compound, symmetry, case, functional, remark, shortest Co–Si bond length at peak stress among bonds present in the unstrained crystal [Å], d_max(Co–Si) at peak stress over pairs that are neighbors at zero strain [Å], min. Si-Si distance at max. stress (neighbors defined at zero strain) [Å], longest Si–Si bond length at peak stress (bonds as defined in the unstrained crystal) [Å]
CoSi2, Fm-3m, "fluorite-type structure, in tension along [110], other stresses relaxed", r2SCAN meta-GGA, past the first instability in r2SCAN, 2.28, 2.50, 2.41, 2.87